A sheet of SnBrI (on the lattice of PbBrI) was studied in PBE+D3(BJ) (remark: doubtful), where its ionization potential equals 6.13 eV.
Within PET-OMat-S (machine-learned potential), cubic RePdAgIn [F-43m] (at 4 GPa) (remark: without LO-TO splitting) is found to have a maximum zone-center phonon frequency (no LO-TO splitting) of 163 1/cm.
Within SevenNet-0 (machine-learned potential), CsCl-type ScCu is found to have a bulk modulus B0 of 96 GPa.
SbGaPAs [Pm] was studied in DFT (PBE), where its mass density equals 4.786 g/cm^3, its nearest-neighbor distance averaged over all atoms equals 2.497 Å, its lattice parameter along the a axis equals 6.454 Å, its cell length b equals 4.001 Å, its unit-cell edge length c equals 12.37 Å and its lattice angle β of the conventional cell equals 104.3 degrees.
Within DFT (PBE), NiAg3In8 [C2] (remark: doubtful) is found to have a density of electronic states g(E) within roughly 0.4 eV on either side of the Fermi level of 0.373 states/eV per atom.
Within HSE06 hybrid DFT, a sheet of V2MoO8 (remark: doubtful) is found to have a CBM depth below vacuum of 6.88 eV.
vacancy-ordered double perovskite Cs2HfI6 was studied in DFT-LDA, where its formation enthalpy equals -1.62 eV per atom.
Within DFT-LDA, rhombohedral In2TeSe [R3m] (remark: doubtful) is found to have a shear modulus (VRH average) of 14.19 GPa, a Young's modulus E in the Hill approximation of 36.40 GPa, a second-order elastic constant C11 of 63.69 GPa, a second-order elastic constant C12 of 20.62 GPa, a second-order elastic constant C13 of 15.80 GPa and a second-order elastic constant C33 of 33.31 GPa.